Computed values

hydroxylated monoclinic HfO2(-111), with 2.3 terminal OH and 2.3 bridging OH per nm², surface Hf atom (bonded to 6 O, and to Cl of the adsorbate; 1.7 Å below the adsorbate-free surface's top heavy atom; one of 2 alike) beside the adsorbed product of the step O-H* + HfCl4 → O-HfCl3* + HCl, coverage 0.76 per nm² by r2SCAN+rVV10 (remark: the product may have lower forms) → min. Hf-O bond distance 1.99 Å, longest Hf–O bond 2.27 Å, d(Hf–Cl_ads) 2.69 Å